DFT results

H3CdSI3 in P1, sheet, 4 layers by GAM → calculated band gap 1.24 eV
hexagonal Ga₂Hf₆Pd in P6̄2m, hexagonal by r2SCAN meta-GGA → lattice constant a 7.834 Å, lattice constant c 3.349 Å, density 12.28 g/cm³, mean distance to the nearest neighbour 2.810 Å, shortest distance between two atoms 2.681 Å
tetragonal FeGaMn₂ in P4/mmm, tetragonal by r2SCAN meta-GGA (remark: doubtful: it relaxed to a cell whose proportions differ from the given one's by over 8%) → density of states within about 0.4 eV of the Fermi level 0.602 states/eV per atom, spin polarisation near the Fermi level -55.76 %, largest spin moment on one atom 3.474 μB
tetragonal ordered Cd₀.₂Zn₀.₈O in I4̄m2, tetragonal, Ga(Cd), site fraction 1/5 by DFT (PBEsol) → substitution energy -1.81 eV
tetragonal MoO₆Sn₂ (001) in P4₂/mnm, tetragonal, 19.4 Å thick layer by r2SCAN meta-GGA → density of states within about 0.2 eV of the Fermi level 0.103 states/eV per atom, spin polarisation near the Fermi level 56.46 %, largest spin moment on one atom 1.214 μB
monoclinic Pb₃S₂Se (010) in P2₁/m, monoclinic, 9.0 Å thick layer by DFT (PBEsol) → surface energy 0.28 J/m²
hexagonal IrMg₄RhSn₂ in P6̄m2, hexagonal, Ni(Rh), site fraction 1/4 by HSE06 hybrid DFT (remark: doubtful) → substitution energy 0.90 eV
orthorhombic CaN₆ in Fddd, orthorhombic, Se(N) (2-fold site), site fraction 1/36 by evGW0@r²SCAN → calculated widest gap near the Fermi level 3.365 eV, calculated gap between filled and empty levels 3.365 eV